Relaxed structures from a DFT study of these cases:
- an N vacancy with added F near the interface of pseudomorphic Al0.25Ga0.75N on GaN(0001)
- an N vacancy near the interface of pseudomorphic Al0.25Ga0.75N on GaN(0001)

They can include metastable forms and reference structures, such as a clean host or a free molecule. Learned potentials proposed many of the starting structures, and made any amorphous part.

A periodic cell (Al20FGa140N160, charge +3), relaxed in r2SCAN:
321
Lattice="12.7344 0 0 0 11.0283 0 0 0 25.7721" pbc="T T T"
N 3.169 1.836 0.676
N 6.356 1.837 0.722
N 9.534 1.829 0.657
N 12.72 1.832 0.712
N 1.579 4.589 0.714
N 4.765 4.59 0.727
N 7.95 4.588 0.722
N 11.134 4.585 0.718
N 6.361 7.336 0.706
N 9.544 7.345 0.724
N 12.726 7.347 0.67
N 3.175 7.352 0.724
N 1.581 10.103 0.719
N 7.954 10.107 0.688
N 11.13 10.102 0.711
N 4.755 10.111 0.753
Ga 1.583 0.917 1.357
Ga 4.753 0.927 1.372
Ga 7.954 0.914 1.354
Ga 11.124 0.917 1.351
Ga 3.169 3.667 1.361
Ga 6.357 3.675 1.374
Ga 9.542 3.66 1.356
Ga 12.727 3.668 1.366
Ga 1.577 6.43 1.356
Ga 4.765 6.43 1.374
Ga 7.949 6.425 1.375
Ga 11.146 6.428 1.358
Ga 3.165 9.184 1.383
Ga 6.361 9.182 1.356
Ga 9.54 9.187 1.361
Ga 12.725 9.177 1.356
N 1.586 0.917 3.3
N 4.767 0.921 3.31
N 7.954 0.915 3.296
N 11.132 0.916 3.295
N 3.177 3.671 3.304
N 6.362 3.673 3.312
N 9.544 3.667 3.299
N 12.728 3.671 3.305
N 1.584 6.431 3.3
N 4.77 6.431 3.312
N 7.954 6.428 3.312
N 11.139 6.429 3.3
N 3.175 9.186 3.318
N 6.364 9.187 3.3
N 9.543 9.187 3.301
N 12.726 9.185 3.299
Ga 6.363 1.834 3.948
Ga 9.544 1.833 3.946
Ga 12.727 1.833 3.941
Ga 1.586 4.593 3.943
Ga 4.768 4.591 3.949
Ga 7.956 4.59 3.949
Ga 11.136 4.59 3.942
Ga 9.548 7.35 3.945
Ga 12.729 7.349 3.946
Ga 6.363 7.351 3.949
Ga 1.582 10.108 3.946
Ga 4.772 10.107 3.945
Ga 7.953 10.107 3.946
Ga 11.136 10.107 3.941
Ga 3.175 1.836 3.951
Ga 3.175 7.347 3.95
N 3.182 1.837 5.897
N 6.367 1.836 5.896
N 9.548 1.835 5.894
N 12.731 1.835 5.891
N 1.59 4.594 5.891
N 4.774 4.593 5.897
N 7.958 4.593 5.897
N 11.14 4.593 5.891
N 3.182 7.35 5.897
N 6.366 7.352 5.897
N 9.55 7.352 5.893
N 12.733 7.351 5.893
N 1.589 10.108 5.893
N 4.776 10.108 5.895
N 7.958 10.109 5.895
N 11.14 10.108 5.891
Ga 1.589 0.918 6.526
Ga 4.775 0.918 6.529
Ga 7.958 0.917 6.531
Ga 11.141 0.917 6.527
Ga -0.001 3.675 6.524
Ga 3.181 3.676 6.527
Ga 6.366 3.674 6.53
Ga 9.551 3.674 6.528
Ga 1.59 6.431 6.527
Ga 4.774 6.432 6.527
Ga 7.959 6.433 6.526
Ga 11.142 6.431 6.525
Ga 3.182 9.189 6.526
Ga 6.367 9.19 6.53
Ga 9.55 9.19 6.529
Ga 12.732 9.189 6.525
N 1.594 0.919 8.479
N 4.779 0.92 8.486
N 7.962 0.919 8.489
N 11.144 0.919 8.484
N 0.004 3.676 8.48
N 3.186 3.677 8.48
N 6.369 3.675 8.488
N 9.554 3.675 8.484
N 1.595 6.433 8.479
N 4.779 6.434 8.482
N 7.962 6.434 8.482
N 11.145 6.434 8.479
N 0.003 9.191 8.479
N 3.187 9.191 8.483
N 6.372 9.192 8.487
N 9.552 9.191 8.488
Ga 0.005 1.839 9.104
Ga 3.185 1.84 9.103
Ga 6.371 1.837 9.113
Ga 9.554 1.838 9.109
Ga 1.596 4.597 9.107
Ga 4.775 4.597 9.107
Ga 7.963 4.597 9.104
Ga 11.147 4.596 9.104
Ga 0.005 7.352 9.103
Ga 3.186 7.351 9.106
Ga 6.37 7.352 9.105
Ga 9.555 7.35 9.106
Ga 1.594 10.111 9.105
Ga 4.778 10.11 9.107
Ga 7.962 10.111 9.114
Ga 11.149 10.109 9.106
N 0.011 1.839 11.065
N 3.188 1.842 11.062
N 6.376 1.837 11.086
N 9.556 1.84 11.078
N 1.602 4.599 11.068
N 4.777 4.6 11.069
N 7.968 4.601 11.066
N 11.151 4.598 11.065
N 0.01 7.354 11.061
N 3.19 7.352 11.067
N 6.373 7.355 11.067
N 9.56 7.351 11.071
N 1.598 10.114 11.066
N 4.784 10.112 11.072
N 7.965 10.114 11.089
N 11.155 10.11 11.07
Ga 1.601 0.922 11.691
Ga 4.771 0.921 11.682
Ga 7.969 0.924 11.697
Ga 11.158 0.921 11.681
Ga 0.011 3.679 11.679
Ga 3.188 3.678 11.692
Ga 6.372 3.689 11.673
Ga 9.561 3.687 11.682
Ga 1.599 6.435 11.692
Ga 4.779 6.437 11.691
Ga 7.965 6.437 11.686
Ga 11.158 6.435 11.686
Ga 0.014 9.188 11.688
Ga 3.187 9.19 11.678
Ga 6.369 9.187 11.687
Ga 9.566 9.188 11.676
N 0.015 3.678 13.636
N 6.373 3.695 13.636
N 3.193 9.193 13.636
N 9.572 9.187 13.648
N 1.634 0.938 13.662
N 4.742 0.94 13.658
N 8.001 0.942 13.722
N 11.136 0.939 13.651
N 3.193 3.644 13.664
N 9.565 3.658 13.653
N 1.575 6.454 13.662
N 4.813 6.457 13.662
N 7.938 6.454 13.658
N 11.194 6.453 13.656
N 0.019 9.155 13.657
N 6.374 9.156 13.674
Ga 6.335 1.867 14.213
Al 9.603 1.866 14.208
Al 6.375 7.343 14.243
Ga 9.57 7.334 14.245
Al 0.019 7.355 14.248
Ga 4.772 10.114 14.249
Ga 7.975 10.078 14.217
Ga 11.175 10.115 14.244
Ga 0.021 1.844 14.257
Al 3.184 1.847 14.251
Ga 1.603 4.602 14.263
Ga 4.774 4.608 14.26
Ga 7.972 4.603 14.255
Ga 11.166 4.602 14.255
Ga 3.191 7.358 14.263
Ga 1.605 10.113 14.261
N 9.597 1.865 16.134
N 6.383 7.35 16.15
N 3.195 1.845 16.159
N 0.015 1.876 16.227
N 6.359 1.893 16.227
N 1.574 4.582 16.232
N 4.813 4.589 16.232
N 7.94 4.583 16.23
N 11.194 4.576 16.224
N 0.021 7.356 16.152
N 3.197 7.399 16.233
N 9.572 7.368 16.212
N 1.643 10.097 16.23
N 4.751 10.105 16.225
N 11.149 10.099 16.213
N 8.017 10.089 16.295
Ga 7.979 0.957 16.419
Ga 1.607 0.923 16.817
Ga 4.763 0.925 16.811
Ga 11.171 0.917 16.809
Al 0.019 3.676 16.817
Ga 3.19 3.679 16.824
Al 6.373 3.706 16.806
Ga 9.57 3.703 16.811
Ga 1.604 6.439 16.825
Ga 4.784 6.446 16.819
Ga 7.97 6.442 16.818
Ga 11.182 6.43 16.81
Ga 0.033 9.181 16.82
Al 3.192 9.196 16.826
Ga 6.338 9.169 16.77
Al 9.631 9.155 16.758
F 8.123 1.179 18.701
N 0.016 3.664 18.717
N 6.366 3.731 18.71
N 9.662 9.122 18.666
N 3.215 9.21 18.73
N 1.621 0.933 18.783
N 4.738 0.94 18.792
N 11.104 0.928 18.782
N 3.197 3.643 18.794
N 9.562 3.672 18.781
N 11.218 6.439 18.774
N 1.582 6.454 18.791
N 4.822 6.493 18.788
N 7.939 6.468 18.794
N 0.029 9.15 18.788
N 6.377 9.17 18.76
Ga 8.06 9.934 19.058
Ga 0.018 1.843 19.398
Al 3.138 1.849 19.401
Al 9.682 1.937 19.409
Ga 1.591 4.598 19.4
Ga 7.965 4.615 19.41
Ga 11.191 4.598 19.389
Ga 4.744 4.662 19.397
Al 0.029 7.35 19.394
Ga 9.602 7.282 19.396
Ga 3.185 7.379 19.402
Al 6.379 7.353 19.404
Ga 1.615 10.108 19.397
Ga 4.78 10.114 19.429
Ga 11.191 10.1 19.4
Ga 6.078 2.055 19.488
N 7.9 10.668 20.833
N 3.16 1.839 21.287
N 9.53 1.862 21.261
N 11.196 4.531 21.343
N 9.62 7.249 21.345
N 0.015 7.341 21.285
N 6.374 7.36 21.3
N 11.103 10.057 21.347
N 12.707 1.847 21.352
N 6.243 2.014 21.366
N 1.55 4.568 21.356
N 4.77 4.626 21.351
N 7.912 4.581 21.361
N 3.18 7.41 21.36
N 1.623 10.095 21.353
N 4.749 10.1 21.385
N 8.011 9.65 21.586
Ga 1.576 0.917 21.983
Ga 4.71 0.932 22.02
Ga 11.117 0.892 21.983
Ga 7.864 1.244 21.997
Al 0.008 3.643 21.976
Ga 3.163 3.672 21.982
Ga 9.56 3.718 21.988
Al 6.313 3.788 22.011
Ga 1.592 6.428 21.979
Ga 4.74 6.448 21.999
Ga 7.966 6.429 21.995
Ga 11.219 6.36 21.987
Al 9.743 8.96 22.016
Ga 0.029 9.166 21.977
Al 3.154 9.198 21.989
Ga 6.175 9.069 22.164
N 1.611 0.933 23.926
N 4.72 0.937 23.946
N 7.959 0.943 23.877
N 11.084 0.927 23.916
N 3.173 3.632 23.925
N 9.538 3.63 23.92
N 6.35 3.687 23.878
N 12.727 3.662 23.859
N 1.554 6.448 23.925
N 11.18 6.433 23.93
N 4.799 6.452 23.938
N 7.912 6.451 23.935
N 12.724 9.141 23.92
N 3.169 9.191 23.871
N 9.556 9.157 23.859
N 6.311 9.126 24.037
Al 9.539 1.832 24.548
Ga 12.721 1.836 24.547
Ga 1.575 4.588 24.547
Ga 7.951 10.093 24.517
Al 3.157 1.842 24.565
Ga 6.331 1.854 24.569
Ga 4.753 4.593 24.567
Ga 7.946 4.587 24.562
Ga 11.149 4.574 24.557
Al 6.351 7.317 24.61
Ga 9.549 7.316 24.571
Al 12.733 7.342 24.557
Ga 3.168 7.357 24.56
Ga 1.58 10.104 24.554
Ga 4.721 10.116 24.608
Ga 11.142 10.103 24.553

A periodic cell (Al20FGa140N160, charge +3, net moment 2 μB), relaxed in HSE06:
321
Lattice="12.7344 0 0 0 11.0283 0 0 0 25.7721" pbc="T T T"
N 0.001 1.836 0.716
N 3.184 1.835 0.674
N 6.37 1.836 0.716
N 9.549 1.833 0.667
N 1.591 4.59 0.714
N 4.777 4.589 0.723
N 7.959 4.589 0.722
N 11.146 4.588 0.721
N 0.001 7.349 0.674
N 6.369 7.341 0.693
N 9.552 7.343 0.737
N 3.185 7.352 0.719
N 1.595 10.104 0.718
N 4.771 10.107 0.735
N 7.962 10.108 0.693
N 11.147 10.107 0.731
Ga 1.597 0.918 1.356
Ga 4.768 0.922 1.363
Ga 7.966 0.916 1.355
Ga 11.14 0.922 1.359
Ga 0.004 3.671 1.368
Ga 3.181 3.666 1.357
Ga 6.368 3.674 1.371
Ga 9.553 3.666 1.358
Ga 1.588 6.431 1.354
Ga 4.776 6.43 1.365
Ga 7.955 6.426 1.373
Ga 11.156 6.429 1.363
Ga 0.005 9.178 1.361
Ga 3.18 9.184 1.376
Ga 6.37 9.181 1.355
Ga 9.551 9.188 1.365
N 1.594 0.917 3.301
N 4.776 0.919 3.304
N 7.962 0.916 3.298
N 11.141 0.919 3.302
N 0.001 3.673 3.308
N 3.185 3.671 3.301
N 6.369 3.672 3.31
N 9.551 3.67 3.301
N 1.591 6.431 3.299
N 4.777 6.431 3.307
N 7.959 6.429 3.312
N 11.147 6.431 3.306
N 0.002 9.185 3.304
N 3.185 9.187 3.314
N 6.371 9.187 3.299
N 9.55 9.189 3.305
Ga 0.001 1.835 3.943
Ga 3.184 1.836 3.947
Ga 6.37 1.834 3.946
Ga 9.551 1.835 3.948
Ga 1.594 4.593 3.942
Ga 4.775 4.592 3.945
Ga 7.962 4.59 3.948
Ga 11.143 4.591 3.944
Ga 0.003 7.349 3.948
Ga 3.183 7.348 3.946
Ga 9.553 7.35 3.944
Ga 6.368 7.351 3.948
Ga 1.592 10.108 3.945
Ga 4.779 10.107 3.944
Ga 7.96 10.107 3.946
Ga 11.144 10.108 3.942
N 0.001 1.836 5.893
N 3.186 1.837 5.896
N 6.37 1.836 5.896
N 9.551 1.836 5.897
N 1.594 4.594 5.891
N 4.778 4.593 5.895
N 7.961 4.593 5.898
N 11.143 4.593 5.894
N 0.002 7.351 5.895
N 3.185 7.35 5.895
N 6.369 7.353 5.897
N 9.553 7.352 5.895
N 1.593 10.108 5.894
N 4.779 10.108 5.895
N 7.96 10.109 5.896
N 11.143 10.109 5.894
Ga 1.593 0.918 6.525
Ga 4.777 0.918 6.528
Ga 7.96 0.917 6.531
Ga 11.144 0.918 6.527
Ga 0.002 3.675 6.524
Ga 3.184 3.676 6.525
Ga 6.368 3.674 6.529
Ga 9.553 3.674 6.528
Ga 1.593 6.431 6.526
Ga 4.776 6.432 6.526
Ga 7.961 6.433 6.526
Ga 11.144 6.432 6.525
Ga 0.001 9.19 6.525
Ga 3.185 9.189 6.525
Ga 6.369 9.19 6.529
Ga 9.552 9.19 6.529
N 1.593 0.919 8.479
N 4.778 0.92 8.487
N 7.96 0.918 8.491
N 11.143 0.92 8.486
N 0.002 3.677 8.482
N 3.184 3.677 8.48
N 6.368 3.674 8.489
N 9.553 3.674 8.486
N 1.593 6.433 8.48
N 4.777 6.434 8.482
N 7.961 6.434 8.483
N 11.144 6.434 8.481
N 0.001 9.191 8.48
N 3.185 9.191 8.483
N 6.37 9.192 8.488
N 9.55 9.192 8.49
Ga 0.004 1.839 9.104
Ga 3.183 1.84 9.102
Ga 6.369 1.837 9.113
Ga 9.553 1.838 9.11
Ga 1.594 4.597 9.106
Ga 4.773 4.596 9.105
Ga 7.962 4.597 9.104
Ga 11.146 4.597 9.104
Ga 0.003 7.352 9.102
Ga 3.184 7.351 9.105
Ga 6.368 7.351 9.104
Ga 9.554 7.35 9.106
Ga 1.592 10.111 9.104
Ga 4.776 10.109 9.106
Ga 7.96 10.111 9.114
Ga 11.147 10.109 9.106
N 0.005 1.839 11.066
N 3.183 1.841 11.062
N 6.371 1.836 11.088
N 9.551 1.839 11.082
N 1.596 4.598 11.069
N 4.772 4.598 11.068
N 7.963 4.6 11.067
N 11.146 4.599 11.067
N 0.004 7.354 11.062
N 3.183 7.351 11.067
N 6.367 7.353 11.068
N 9.554 7.351 11.072
N 1.591 10.114 11.067
N 4.777 10.111 11.073
N 7.959 10.114 11.092
N 11.148 10.11 11.072
Ga 1.595 0.921 11.69
Ga 4.765 0.921 11.68
Ga 7.964 0.924 11.697
Ga 11.153 0.92 11.681
Ga 0.005 3.679 11.679
Ga 3.182 3.676 11.691
Ga 6.367 3.689 11.671
Ga 9.556 3.686 11.682
Ga 1.591 6.435 11.691
Ga 4.773 6.435 11.688
Ga 7.959 6.436 11.686
Ga 11.152 6.436 11.687
Ga 0.007 9.187 11.688
Ga 3.179 9.189 11.676
Ga 6.361 9.185 11.686
Ga 9.56 9.187 11.677
N 0.005 3.679 13.638
N 6.365 3.694 13.635
N 3.179 9.191 13.634
N 1.623 0.937 13.662
N 4.733 0.939 13.657
N 7.991 0.94 13.732
N 11.129 0.938 13.653
N 3.183 3.644 13.663
N 9.557 3.659 13.655
N 1.564 6.452 13.662
N 4.8 6.453 13.659
N 7.931 6.452 13.658
N 11.181 6.454 13.659
N 0.006 9.157 13.659
N 6.361 9.153 13.675
N 9.56 9.187 13.651
Al 3.173 1.845 14.249
Ga 6.323 1.869 14.21
Al 9.598 1.867 14.206
Al 6.363 7.336 14.236
Ga 9.56 7.337 14.25
Al 0.007 7.356 14.249
Ga 4.756 10.113 14.244
Ga 7.962 10.071 14.214
Ga 11.162 10.114 14.248
Ga 0.013 1.846 14.259
Ga 1.592 4.6 14.263
Ga 4.765 4.604 14.258
Ga 7.962 4.601 14.255
Ga 11.158 4.603 14.258
Ga 3.179 7.357 14.261
Ga 1.593 10.111 14.261
N 9.589 1.865 16.134
N 6.366 7.336 16.142
N 3.185 1.842 16.158
N 0.005 1.878 16.23
N 6.35 1.889 16.226
N 1.565 4.582 16.232
N 4.802 4.579 16.23
N 7.931 4.582 16.231
N 11.182 4.582 16.228
N 0.006 7.359 16.155
N 3.183 7.394 16.23
N 9.557 7.375 16.219
N 1.622 10.097 16.23
N 4.728 10.103 16.219
N 11.13 10.102 16.218
N 7.988 10.086 16.3
Ga 7.972 0.954 16.39
Ga 1.597 0.923 16.817
Ga 4.753 0.923 16.805
Ga 11.162 0.921 16.814
Al 0.009 3.68 16.819
Ga 3.178 3.673 16.821
Al 6.365 3.701 16.806
Ga 9.562 3.701 16.811
Ga 1.587 6.439 16.824
Ga 4.767 6.435 16.811
Ga 7.957 6.441 16.818
Ga 11.167 6.437 16.815
Ga 0.013 9.182 16.824
Al 3.17 9.191 16.82
Ga 6.304 9.151 16.751
Al 9.609 9.165 16.764
F 8.164 1.116 18.722
N 0.005 3.673 18.72
N 6.366 3.715 18.713
N 6.317 9.131 18.74
N 3.185 9.201 18.724
N 9.606 9.168 18.679
N 1.617 0.932 18.784
N 4.738 0.933 18.788
N 11.112 0.936 18.788
N 3.185 3.634 18.791
N 9.559 3.676 18.779
N 1.562 6.455 18.791
N 4.793 6.467 18.777
N 7.929 6.468 18.794
N 11.191 6.46 18.782
N 0 9.159 18.792
Ga 7.963 9.927 19.023
Al 3.137 1.842 19.399
Ga 0.021 1.852 19.401
Al 9.702 1.951 19.421
Ga 1.584 4.598 19.399
Ga 4.736 4.641 19.394
Ga 7.963 4.613 19.411
Ga 11.184 4.616 19.392
Al 6.348 7.318 19.396
Ga 9.577 7.317 19.405
Al 0.012 7.359 19.398
Ga 3.169 7.37 19.398
Ga 1.595 10.107 19.397
Ga 4.746 10.102 19.414
Ga 11.163 10.111 19.413
Ga 6.08 2.041 19.494
N 7.93 10.665 20.827
N 3.184 1.826 21.285
N 9.592 1.916 21.273
N 4.777 4.582 21.346
N 11.208 4.575 21.346
N 6.338 7.293 21.284
N 0.011 7.357 21.288
N 12.732 1.864 21.355
N 6.306 1.967 21.366
N 1.562 4.571 21.355
N 7.927 4.582 21.363
N 9.591 7.32 21.36
N 3.177 7.397 21.357
N 1.622 10.097 21.352
N 4.742 10.085 21.367
N 11.103 10.082 21.366
N 7.993 9.654 21.586
Ga 1.594 0.919 21.983
Ga 4.738 0.915 22.015
Ga 11.147 0.919 21.996
Ga 7.965 1.26 22.005
Al 0.015 3.663 21.977
Ga 3.168 3.656 21.98
Ga 9.588 3.744 21.993
Al 6.335 3.764 22.005
Ga 1.586 6.43 21.978
Ga 4.733 6.408 21.989
Ga 7.955 6.433 21.994
Ga 11.205 6.401 21.989
Ga 0.029 9.177 21.983
Al 3.151 9.188 21.982
Ga 6.154 9.007 22.095
Al 9.745 9.022 22.088
N 1.627 0.934 23.926
N 4.741 0.933 23.939
N 7.992 0.943 23.882
N 11.107 0.933 23.928
N 3.184 3.63 23.924
N 9.553 3.638 23.926
N 0.003 3.668 23.861
N 6.366 3.682 23.873
N 1.56 6.449 23.924
N 4.806 6.446 23.93
N 11.186 6.442 23.932
N 7.926 6.452 23.934
N 0.004 9.147 23.927
N 3.184 9.188 23.864
N 9.583 9.163 23.917
N 6.341 9.128 23.978
Ga 1.587 4.589 24.546
Ga 7.969 10.092 24.527
Ga 0.006 1.843 24.55
Al 3.175 1.839 24.562
Ga 6.353 1.85 24.562
Al 9.564 1.841 24.56
Ga 4.767 4.588 24.562
Ga 7.957 4.59 24.561
Ga 11.162 4.584 24.559
Al 0.008 7.347 24.56
Al 6.363 7.32 24.592
Ga 9.561 7.321 24.586
Ga 3.178 7.354 24.553
Ga 1.598 10.105 24.554
Ga 4.747 10.108 24.585
Ga 11.163 10.109 24.578

A periodic cell (Al20FGa140N160, charge +2, net moment 1 μB), relaxed in HSE06:
321
Lattice="12.7344 0 0 0 11.0283 0 0 0 25.7721" pbc="T T T"
N 0.001 1.839 0.721
N 3.185 1.837 0.676
N 6.372 1.838 0.712
N 9.549 1.836 0.666
N 1.592 4.593 0.719
N 4.779 4.593 0.722
N 7.959 4.595 0.726
N 11.146 4.594 0.723
N 0.002 7.352 0.674
N 3.185 7.354 0.718
N 6.369 7.356 0.666
N 9.552 7.358 0.71
N 1.595 10.108 0.718
N 4.778 10.105 0.712
N 7.962 10.109 0.706
N 11.139 10.105 0.71
Ga 1.598 0.92 1.349
Ga 4.774 0.919 1.344
Ga 7.966 0.92 1.347
Ga 11.137 0.919 1.343
Ga 9.553 3.668 1.348
Ga 1.588 6.435 1.348
Ga 4.783 6.438 1.346
Ga 7.955 6.44 1.345
Ga 11.148 6.438 1.346
Ga 0 9.184 1.345
Ga 6.37 9.185 1.345
Ga 0.002 3.675 1.363
Ga 3.185 3.669 1.35
Ga 6.368 3.674 1.361
Ga 3.186 9.19 1.358
Ga 9.551 9.191 1.357
N 1.594 0.919 3.3
N 4.776 0.918 3.297
N 7.961 0.918 3.298
N 11.14 0.918 3.296
N 0 3.675 3.308
N 3.185 3.673 3.301
N 6.368 3.673 3.308
N 9.551 3.671 3.3
N 1.591 6.433 3.299
N 4.779 6.434 3.298
N 7.958 6.434 3.298
N 11.143 6.434 3.298
N -0.001 9.188 3.297
N 3.185 9.19 3.305
N 6.369 9.188 3.297
N 9.55 9.19 3.304
Ga -0.001 1.835 3.935
Ga 3.185 1.836 3.938
Ga 6.368 1.835 3.937
Ga 9.551 1.836 3.94
Ga 1.593 4.595 3.935
Ga 4.776 4.595 3.935
Ga 7.961 4.595 3.935
Ga 11.141 4.595 3.935
Ga 0 7.352 3.937
Ga 3.185 7.351 3.934
Ga 6.368 7.352 3.939
Ga 9.551 7.352 3.936
Ga 1.591 10.108 3.934
Ga 4.778 10.109 3.936
Ga 7.959 10.109 3.938
Ga 11.143 10.109 3.936
N 3.185 1.835 5.893
N 6.368 1.835 5.894
N 9.55 1.835 5.896
N 12.732 1.835 5.891
N 1.592 4.594 5.89
N 4.776 4.594 5.891
N 7.959 4.594 5.893
N 11.141 4.594 5.891
N -0.001 7.351 5.891
N 3.184 7.351 5.89
N 6.368 7.353 5.893
N 9.55 7.352 5.892
N 1.591 10.107 5.89
N 4.777 10.108 5.893
N 7.959 10.109 5.894
N 11.141 10.108 5.893
Ga 1.591 0.916 6.52
Ga 4.776 0.917 6.525
Ga 7.959 0.917 6.528
Ga 11.142 0.917 6.525
Ga 0 3.674 6.519
Ga 3.183 3.675 6.519
Ga 6.367 3.673 6.522
Ga 9.551 3.674 6.523
Ga 1.592 6.431 6.519
Ga 4.775 6.432 6.52
Ga 7.959 6.433 6.521
Ga 11.142 6.432 6.52
Ga -0.001 9.189 6.521
Ga 3.183 9.189 6.52
Ga 6.368 9.19 6.525
Ga 9.55 9.19 6.525
N 1.59 0.916 8.478
N 4.777 0.917 8.488
N 7.958 0.916 8.492
N 11.139 0.917 8.488
N 0 3.673 8.479
N 3.181 3.674 8.477
N 6.366 3.671 8.486
N 9.55 3.671 8.484
N 1.591 6.431 8.477
N 4.775 6.433 8.479
N 7.958 6.433 8.48
N 11.141 6.433 8.48
N 3.183 9.189 8.482
N 6.369 9.19 8.488
N 9.547 9.19 8.49
N 12.732 9.19 8.48
Ga 0 1.835 9.104
Ga 3.18 1.837 9.101
Ga 6.367 1.834 9.115
Ga 9.549 1.835 9.113
Ga 1.592 4.594 9.104
Ga 4.77 4.594 9.101
Ga 7.96 4.596 9.1
Ga 11.144 4.594 9.102
Ga 3.181 7.349 9.104
Ga 6.366 7.35 9.105
Ga 9.551 7.349 9.108
Ga 0.001 7.351 9.102
Ga 1.589 10.108 9.106
Ga 4.775 10.106 9.109
Ga 7.957 10.108 9.119
Ga 11.143 10.106 9.11
N -0.001 1.832 11.068
N 3.18 1.835 11.063
N 6.369 1.832 11.094
N 9.546 1.834 11.089
N 1.593 4.593 11.067
N 4.766 4.595 11.064
N 7.96 4.599 11.063
N 11.144 4.595 11.065
N 3.179 7.348 11.066
N 9.551 7.348 11.075
N 0.002 7.351 11.062
N 6.365 7.35 11.07
N 1.587 10.109 11.071
N 4.777 10.104 11.077
N 7.955 10.111 11.099
N 11.141 10.105 11.078
Ga 1.591 0.917 11.695
Ga 4.761 0.913 11.688
Ga 7.96 0.918 11.713
Ga 11.148 0.913 11.693
Ga 0.002 3.672 11.681
Ga 3.178 3.67 11.693
Ga 6.363 3.689 11.669
Ga 9.552 3.686 11.682
Ga 1.588 6.43 11.694
Ga 4.768 6.432 11.687
Ga 7.957 6.433 11.692
Ga 11.151 6.432 11.689
Ga 0.001 9.183 11.696
Ga 3.177 9.185 11.684
Ga 6.361 9.18 11.701
Ga 9.553 9.183 11.694
N 0.003 3.666 13.638
N 6.36 3.7 13.626
N 9.555 3.662 13.65
N 3.179 9.187 13.642
N 1.618 0.93 13.665
N 4.73 0.926 13.664
N 11.12 0.927 13.666
N 3.178 3.632 13.663
N 1.56 6.444 13.664
N 4.791 6.449 13.653
N 7.929 6.445 13.664
N 11.183 6.449 13.655
N 6.365 9.143 13.689
N 9.546 9.179 13.667
N 12.731 9.153 13.667
N 7.984 0.94 13.759
Ga 6.312 1.877 14.209
Al 9.595 1.873 14.213
Al 6.356 7.321 14.246
Ga 0.006 1.835 14.275
Al 3.169 1.833 14.26
Ga 1.589 4.59 14.271
Ga 4.755 4.601 14.258
Ga 7.958 4.595 14.265
Ga 11.162 4.599 14.258
Ga 9.56 7.324 14.263
Al 0.006 7.351 14.257
Ga 3.175 7.351 14.268
Ga 1.589 10.105 14.268
Ga 4.763 10.099 14.268
Ga 7.955 10.081 14.258
Ga 11.145 10.101 14.275
N 9.64 1.948 16.127
N 6.336 7.253 16.145
N 3.18 1.821 16.165
N 12.731 1.856 16.242
N 6.268 1.986 16.199
N 1.562 4.57 16.236
N 4.758 4.584 16.223
N 7.929 4.561 16.242
N 11.22 4.582 16.222
N 9.585 7.29 16.225
N 0.013 7.358 16.159
N 3.173 7.394 16.234
N 1.617 10.092 16.231
N 4.745 10.082 16.24
N 11.1 10.079 16.245
N 7.979 9.784 16.317
Ga 7.957 1.366 16.575
Ga 1.593 0.911 16.836
Ga 4.754 0.911 16.836
Ga 11.143 0.908 16.848
Al 0.017 3.659 16.836
Ga 3.166 3.651 16.838
Al 6.314 3.764 16.831
Ga 9.607 3.767 16.846
Ga 1.585 6.429 16.84
Ga 4.727 6.407 16.839
Ga 7.955 6.419 16.844
Ga 11.204 6.41 16.841
Ga 0.017 9.178 16.843
Al 3.158 9.188 16.836
Ga 6.21 9.002 16.867
Al 9.673 9.026 16.867
N 7.958 10.72 17.324
N 0.011 3.658 18.732
N 6.35 3.716 18.727
N 9.631 9.078 18.739
N 3.177 9.191 18.729
N 1.618 0.921 18.795
N 4.752 0.925 18.797
N 11.085 0.933 18.803
N 3.181 3.619 18.8
N 9.588 3.698 18.801
N 1.563 6.444 18.799
N 4.777 6.434 18.796
N 7.927 6.439 18.803
N 11.213 6.436 18.798
N 6.287 9.045 18.8
N 0.007 9.153 18.799
F 8.067 1.412 19.026
Ga 7.964 9.858 19.265
Ga 0.019 1.838 19.417
Al 3.149 1.827 19.412
Ga 1.588 4.587 19.416
Ga 4.733 4.617 19.428
Ga 7.961 4.598 19.43
Ga 11.205 4.614 19.432
Al 6.339 7.276 19.433
Ga 9.586 7.277 19.439
Al 0.017 7.354 19.415
Ga 3.171 7.362 19.417
Ga 1.597 10.097 19.421
Ga 4.752 10.081 19.43
Ga 11.151 10.09 19.428
Ga 6.124 2.017 19.521
Al 9.715 1.984 19.5
N 7.994 10.11 21.224
N 3.189 1.832 21.294
N 9.579 1.858 21.328
N 6.37 7.337 21.306
N 0.006 7.353 21.299
N 0.006 1.872 21.365
N 6.355 1.888 21.387
N 1.565 4.573 21.367
N 4.808 4.574 21.373
N 7.931 4.57 21.374
N 11.187 4.579 21.378
N 3.185 7.388 21.367
N 9.555 7.375 21.374
N 1.628 10.088 21.369
N 4.743 10.09 21.367
N 11.118 10.094 21.367
Ga 7.979 0.919 21.945
Al 9.552 9.192 21.945
Ga 1.602 0.917 21.988
Ga 4.749 0.909 22.009
Ga 11.157 0.916 22.004
Al 0.01 3.674 21.99
Ga 3.181 3.663 21.99
Al 6.369 3.699 22.014
Ga 9.562 3.691 22.015
Ga 1.587 6.434 21.985
Ga 4.776 6.439 21.996
Ga 7.955 6.434 21.996
Ga 11.165 6.441 21.998
Ga 0.007 9.177 21.988
Al 3.181 9.184 21.988
Ga 6.374 9.182 21.95
N 9.542 9.196 23.835
N 1.629 0.938 23.932
N 4.742 0.937 23.939
N 7.995 0.934 23.894
N 11.114 0.937 23.938
N 3.187 3.634 23.934
N 9.553 3.642 23.947
N 0.003 3.674 23.874
N 6.371 3.679 23.884
N 1.56 6.451 23.932
N 4.81 6.452 23.936
N 7.927 6.451 23.936
N 11.18 6.455 23.938
N 0.001 9.15 23.932
N 3.186 9.189 23.87
N 6.378 9.154 23.901
Ga 6.373 1.84 24.541
Al 9.552 1.836 24.546
Ga 1.589 4.592 24.548
Ga 3.183 7.357 24.548
Al 6.37 7.356 24.546
Ga 9.552 7.364 24.537
Ga 1.598 10.106 24.546
Ga 4.776 10.1 24.541
Ga 7.966 10.108 24.535
Ga 11.135 10.102 24.538
Ga 0.005 1.843 24.552
Al 3.183 1.838 24.559
Ga 4.778 4.593 24.554
Ga 7.957 4.596 24.56
Ga 11.155 4.595 24.554
Al 0.005 7.352 24.556
